{"formula": "first intermediate in the aqueous cleavage of the Si-O bond of SiF3-OH by OH⁻", "case": "3 further explicit waters, etchant at 1 mol/L, associative path; at this point: adduct", "xc": "B3LYP-D4/C-PCM", "distance between the central Si and the leaving O [Å]": 1.672}
{"formula": "zircon-type hafnium silicate", "case": "nearest-neighbor B_Si–H_i pair, charge-state-specific ground-state geometry", "xc": "r2SCAN", "remark": "the pair may not be bound; not checked against measurements", "relaxation volume ΔV_rel of the -2 charge state, Fermi energy at the valence band edge [Å3]": 3.2, "relaxation volume in charge state -2 with the Fermi level at the conduction band minimum [Å3]": -4.7, "dE_f/dε_∥ ((001) biaxial strain, tension positive, charge state -2, EF = E_VBM) [meV/%]": -7, "lowest slope of formation energy vs. tensile strain among defect orientations, uniaxial stress along [100], charge -2, Fermi level at the valence band maximum [meV/%]": -32, "formation energy change per unit tensile strain under [100] uniaxial stress, highest value over orientations, q = -2, EF at the valence band maximum [meV/%]": 26}
{"formula": "the reaction Ru(Me-amd)2(CO)2(g) + 2 H2(g) → Ru(s) + 2 CH3CHNCH3(g) + C2H2(g) + 2 CO(g) + 2 NH3(g)", "case": "Me-amd: N,N'-dimethylacetamidinate", "xc": "optB88-vdW//rev-vdW-DF2", "remark": "this method missed its lab check, putting depositions too far uphill", "ZPE-uncorrected reaction energy (electronic energies only) [eV]": 3.83, "free energy change of the reaction at 200 °C, 1 bar of each gas [eV]": 0.74, "free energy change of the reaction at 300 °C, 1 bar of each gas [eV]": 0.10, "free energy change of the reaction at 400 °C, 1 bar of each gas [eV]": -0.52}
{"formula": "zinc-blende gallium arsenide", "case": "point defect V_As, charge-state-specific ground-state geometry", "xc": "HSE06", "lowest principal value of the defect elastic dipole, q = -1, Fermi energy at the valence-band maximum (expansion positive) [eV]": -16.4, "middle of the three eigenvalues of the elastic dipole P, charge state q = -1, Fermi level pinned at the VBM, P > 0 for expansion [eV]": -16.4, "highest elastic dipole principal value for the defect with charge -1, Fermi level at the top of the valence band (expansion positive) [eV]": -2.0}
{"formula": "ligand-exchange equilibrium [WO2(C3H3O4)(OH)(H2O)] + C3H4O4 ⇌ [WO2(C3H3O4)2(H2O)] + H2O in water", "case": "ligand, in any protonation state: malonate", "xc": "LC-ωPBE-D3(BJ)/SMD//B3LYP-D4 with no outer waters", "remark": "not checked against measurements, and ωB97M-V/SMD's mean absolute error on binding constants is 8.1 log units", "log10 equilibrium constant (25 °C)": -4.2}
{"formula": "InGaZnO4 in a low-density amorphous state at 4.75 g/cm³", "case": "O atom (bonded to 1 In, 1 Ga and 1 Zn; 3.41 Å from the defect) at interstitial H (charge -1; as H on metal; nearest metals Ga at 1.5 Å, In at 3.0 Å, Ga at 3.2 Å, Ga at 3.4 Å and Ga at 3.5 Å)", "xc": "r2SCAN", "remark": "not checked against measurements; a learned potential made the glass; usually not the lowest form at this charge; without the cell's charged background, about 0.2 eV higher per unit of positive charge; with the core hole its sign may differ", "initial-state O 1s core-level binding energy shift relative to the O average in the defect-free film [eV]": -0.35, "defect-induced initial-state shift in the O 1s binding energy of the same atom [eV]": -0.25}
{"formula": "the gas-phase dissociation BH2(OEt)⁺ → BH(OEt)⁺ + H", "xc": "ωB97M-V//ωB97X-D3(BJ)", "remark": "not checked against measurements", "energy change on dissociation at 0 K [eV]": 0.39}
{"formula": "SiH4 on the Ru/Si-terminated CsCl-type RuSi(110) surface", "xc": "rev-vdW-DF2", "remark": "this method missed its lab check; some starts fell apart, so it may be short-lived", "adsorption energy, with more negative values meaning stronger binding [eV]": -1.57}